First-principles data

CHC adsorbed on N-precovered Rh(111) with 6.0 N atoms per nm², 1.01 nm² cell / rev-vdW-DF2 (remark: the layer has a lower arrangement that the search missed) / minimum bond length from adsorbed-species carbon to surface rhodium 1.92 Å / d_C–C of the adsorbed species 1.33 Å / d(C–H) in the adsorbate 1.09 Å